DFT results

formula; space group; method; result
CuInF₅ (copper indium fluoride); C2/c; r²SCAN+U; "quadrupole coupling size (In) 80.3 MHz; highest NQR line (In) 12.8 MHz"
MnScCl₆ (manganese scandium chloride); C2; r²SCAN+U+rVV10; "quadrupole coupling size (Sc) 6.54 MHz; highest NQR line (Sc) 1.35 MHz"
Tl₂GeAs₂S₆; P3̄; r²SCAN+rVV10; "quadrupole coupling size (S) 25.3 MHz; highest NQR line (S) 14.2 MHz"
Cu₂MgAlSe₄ (copper magnesium aluminum selenide); I4̄2m; r2SCAN meta-GGA; "quadrupole coupling size (Mg) 1.50 MHz; highest NQR line (Mg) 0.451 MHz; field gradient Vzz (Al) -0.40 ×10²¹ V/m²; field gradient's asymmetry (Al) 0.00; quadrupole coupling size (Al) 1.42 MHz; highest NQR line (Al) 0.427 MHz"
Ti5AlSb2; I4/mcm; r2SCAN meta-GGA; "quadrupole coupling size (Sb) 162 MHz; highest NQR line (Sb) 43.8 MHz"
SrSnB₂S₆; R3̄; r2SCAN meta-GGA; "quadrupole coupling size (S) 17.7 MHz; highest NQR line (S) 9.93 MHz"
Sr-Zn-In-Al compound SrZn₂InAl; I4mm; r2SCAN meta-GGA; "quadrupole coupling size (Zn) 6.39 MHz; highest NQR line (Zn) 1.71 MHz; field gradient Vzz (In) -1.72 ×10²¹ V/m²; field gradient's asymmetry (In) 0.00; quadrupole coupling size (In) 32.2 MHz; highest NQR line (In) 5.36 MHz"
Au₅In₂Ge₂ (gold indium germanide); C2/m; r2SCAN meta-GGA; "quadrupole coupling size (Ge) 7.96 MHz; highest NQR line (Ge) 1.25 MHz"